Calculated properties

crystal, space group, system, functional, remark, result, measured
Ti3Ta, Cmcm, on the lattice of Ti3V, DFT-PBEsol, -, density of electronic states g(E) within roughly 0.2 eV on either side of the Fermi level 1.248 states/eV per atom, -
Hf1 Nb1 Sn1, No. 107, -, DFT-HSE06, -, density of electronic states g(E) within roughly 0.2 eV on either side of the Fermi level 0.826 states/eV per atom; average vF 2.818 10⁵ m/s, -
Ir2 Mo5 Ti1, No. 115, -, rVV10, -, density of electronic states g(E) within roughly 0.2 eV on either side of the Fermi level 1.034 states/eV per atom, -
ZrTiPd, I4mm, -, DFT-HSE06, -, density of electronic states g(E) within roughly 0.2 eV on either side of the Fermi level 0.638 states/eV per atom; average vF 4.275 10⁵ m/s, -
Au2 Pt1 Ti1, No. 63, -, LAK, -, density of electronic states g(E) within roughly 0.2 eV on either side of the Fermi level 0.665 states/eV per atom, -
Pb2 Se6 Te1, No. 12, -, r²SCAN+rVV10, doubtful, density of electronic states g(E) within roughly 0.2 eV on either side of the Fermi level 0.153 states/eV per atom, -
TiCoRhCu, F-43m, -, DFT-r2SCAN, -, density of electronic states g(E) within roughly 0.2 eV on either side of the Fermi level 0.846 states/eV per atom; average vF 2.417 10⁵ m/s; electron spin polarization in an energy window around EF -71.71 %; largest single-site spin moment (m_max) 1.304 μB, -
Mo1 Nb3 Ru4, No. 123, -, DFT (LDA), -, density of electronic states g(E) within roughly 0.2 eV on either side of the Fermi level 1.339 states/eV per atom, -
As2 Bi1 Y3, No. 164, +0.8% equibiaxial strain in (0001), DFT-r2SCAN, -, density of electronic states g(E) within roughly 0.2 eV on either side of the Fermi level 0.148 states/eV per atom; elastic strain energy 1.369 meV atom⁻¹; mean in-plane stress σ∥ (positive = tensile) 1.019 GPa, -
Ta3Ga, Pm-3n, -, DFT-HSE06, -, density of electronic states g(E) within roughly 0.2 eV on either side of the Fermi level 1.082 states/eV per atom, -
Cu3Au-type MnNi3, -, +1.6% biaxial (001) strain at constant perpendicular cell length, DFT-r2SCAN, -, density of electronic states g(E) within roughly 0.2 eV on either side of the Fermi level 0.501 states/eV per atom; average vF 4.607 10⁵ m/s; electron spin polarization in an energy window around EF -30.55 %; largest single-site spin moment (m_max) 3.674 μB; elastic strain energy 7.276 meV atom⁻¹; mean in-plane stress σ∥ (positive = tensile) 6.174 GPa, "unstrained MnNi3 (Pm-3m): ordered moment 3.2 μB (for Mn, ordered alloy)"
Cr1 Hf2 In1, No. 123, [100] axis strained uniaxially by +1.6%, DFT-r2SCAN, -, density of electronic states g(E) within roughly 0.2 eV on either side of the Fermi level 0.608 states/eV per atom; average vF 3.377 10⁵ m/s; elastic strain energy 2.227 meV atom⁻¹; uniaxial normal stress (compression negative) 2.201 GPa, -
Ge1 Hf2 N1, No. 194, +1.2% equibiaxial strain in (0001), DFT-PBEsol, -, density of electronic states g(E) within roughly 0.2 eV on either side of the Fermi level 0.358 states/eV per atom; mean in-plane stress σ∥ (positive = tensile) 2.362 GPa, -
B1 Ni2, No. 140, [001] axis strained uniaxially by +1.2%, DFT-HSE06, -, density of electronic states g(E) within roughly 0.2 eV on either side of the Fermi level 0.366 states/eV per atom; elastic strain energy 0.986 meV atom⁻¹; uniaxial normal stress (compression negative) 3.375 GPa, -
Al1 In2 P3, No. 164, -3% biaxial (0001) strain at constant perpendicular cell length, DFT-r2SCAN, -, density of electronic states g(E) within roughly 0.2 eV on either side of the Fermi level 0.412 states/eV per atom; isotropically averaged Drude plasma energy 5.254 eV; basal-plane Drude plasma energy ħω_p 5.251 eV; intraband plasma energy for polarisation parallel to the c axis 5.258 eV; direction-averaged ρλ 13.30 10⁻¹⁶ Ω m²; basal-plane resistivity scaling figure of merit (ρ0λ) 12.98 10⁻¹⁶ Ω m², -
Au1 Ta2 Zr2, No. 139, -, r²SCAN+D3(BJ)-ATM, -, density of electronic states g(E) within roughly 0.2 eV on either side of the Fermi level 0.906 states/eV per atom; isotropically averaged Drude plasma energy 4.474 eV; basal-plane Drude plasma energy ħω_p 4.681 eV; intraband plasma energy for polarisation parallel to the c axis 4.028 eV; direction-averaged ρλ 10.31 10⁻¹⁶ Ω m²; basal-plane resistivity scaling figure of merit (ρ0λ) 9.509 10⁻¹⁶ Ω m², -